DFT results

crystal, symmetry, case, functional, remark, quadrupole coupling eQVzz/h of ¹⁷O [MHz]
alpha-quartz O₂Si, #154, "oxygen self-interstitial, charge -1, spin 1/2, about C1 symmetry, nucleus: O with 2 Si at 1.69 to 1.80 Å, part of the defect, 1.98 Å from the atom with the most spin", DD-PBE0 on HSE06 geometries, "the sign means little, as η is near 1", 6.32
monoclinic HfO2, P21/c, "C on O's site next to interstitial H, charge 0, spin 1/2, on the O site with 3 Hf at a mean 2.08 Å, about C1 symmetry, nucleus: O with 4 Hf at 2.16 to 2.28 Å, 2.88 Å from the atom with the most spin", DD-PBE0 on HSE06 geometries, "this charge is never the stable one; the sign means little, as η is near 1", -0.78